According to HSE06+D3, CdBe₄Te₅ (I4̄m2) has a ΔEf of -0.42 eV per atom. At the r2SCAN+rVV10 level, InAs (P4₂/mnm) shows a ΔEf of -0.28 eV per atom. In the lab, InAs (F-43m) shows a formation enthalpy of -58.6 kJ/mol (298 K). At the r2SCAN meta-GGA level, AcP (Fm3̄m) shows a ΔEf of -1.75 eV per atom. At the r2SCAN meta-GGA level, LiYS₂ (R3̄m) shows a ΔEf of -2.12 eV per atom.